Calculated properties

Task: estimate the LDA result for rhombohedral ordered PbSnS1.5Se0.5 (R-3m, No. 166).
Answer: volume 24.4 Å^3/atom

Q: What does LDA give for Ba2Ca4HfO8 (I4/mmm) (remark: doubtful: the cell and its end members may not have kept one structure)?
A: The mixing energy relative to Ba6HfO8 and Ca6HfO8 in the Fm-3m structure is 158.4 meV/atom.